DFT results

Task: estimate the ωB97M-V//ωB97X-D3(BJ) result for electron-attachment-induced dissociation of gaseous GeH$_{2}$(py) into GeH(py) and a free H⁻ ion (py: pyridine) (remark: not checked against measurements).
Answer: thermochemical threshold at 0 K 2.16 eV

Task: estimate the B2GP-PLYP-D3(BJ)//ωB97X-D3(BJ) result for the reaction CH$_{2}$Br(g) + e⁻ → CHBr⁺(g) + H(g) + 2e⁻ (remark: not checked against measurements).
Answer: thermochemical threshold at 0 K 13.24 eV